Formula; Symmetry; System; Theory; Remark; Result; measured
NbCuIn2; P4/mmm; -; r²SCAN; -; "ρλ figure of merit for basal-plane transport 20.88 10⁻¹⁶ Ω m²; ρλ along the c-axis 20.66 10⁻¹⁶ Ω m²"; -
Al4NP2Sb; P3m1; fixed Ga4NP2Sb cell; HSE; -; theoretical E_gap 0.00 eV; -
CsKS; P42/mmc; -; GGA-PBEsol; without LO-TO splitting; highest-frequency Γ mode without LO–TO splitting 179 cm-1; -
wurtzite CdSe; P63mc; +0.8% (11-20) biaxial strain; GGA-PBEsol; -; theoretical E_gap 0.47 eV; unstrained CdSe (P63mc): band gap 1.8 eV (0 K)